Within r2SCAN+rVV10, rhombohedral Nb₅V₂ (R3̄m, rhombohedral) is found to have a density of states within about 0.2 eV of the Fermi energy of 1.448 states/eV per atom.